First-principles data

We ran PBEsol ΔSCF on r2SCAN+rVV10 geometries on a C atom (in C8H13HfO; bonded to H, 2 C and Hf; one of 4 alike) of the adsorbed product of the step O-H* + Hf(MeCp)2Me(OMe) → O-Hf(MeCp)Me(OMe)* + MeCpH on α-cristobalite SiO2(101) with 4.9 single silanols per nm² (coverage 0.61 per nm²) (remark: not checked against measurements; the product may have lower forms) and found that its core-level C 1s binding-energy shift (relative to C bonded to H, 2 C and Hf in gaseous Hf(MeCp)2Me(OMe), a mean over 4 such atoms) is 0.24 eV. We ran LAK on r2SCAN geometries on an O atom (bonded to 3 Ga; 2.55 Å from the defect) at an O vacancy with one H 2.0 Å away (charge -1; as H on metal; the missing O was bonded to 3 In; the metals nearest to the vacant site are In at 1.7 Å, In at 1.7 Å, In at 2.2 Å, Ga at 3.6 Å and Ga at 3.6 Å) in a-In–Ga–Zn–O with cation ratio In:Ga:Zn = 3:1:2 (remark: such values missed their lab check; a learned potential made the glass; metals trap two of the electrons, and in HSE06 such forms are almost never as stable as charge +1) and found that its electric quadrupole coupling constant C_Q of the O-17 nucleus is 5.58 MHz. When Ru(EtCp)2 adsorbed on bare β-Si3N4(0001) (coverage 0.67 per nm², intact) is calculated with r2SCAN+rVV10 (remark: partly dissociated, with a bond stretched by over 18%; the surface is metastable, as it has a lower form), the slab deformation energy is 1.98 eV, the deformation energy of the adsorbate is 6.76 eV, the adsorbate-surface interaction energy E_int at the adsorbed geometry is -12.31 eV and the nonlocal correlation contribution to the adsorption energy (dispersion) is -0.87 eV. We ran PBEsol (partly with r2SCAN force constants) + T-matrix on substitutional Zr on the Hf site in m-HfO2 (charge state q = 0) (remark: not checked against measurements; the host's anharmonic force constants fit less well than usual) and found that its f_res,min from the phonon scattering phase shifts, sharp or broad resonance is 6.3 THz.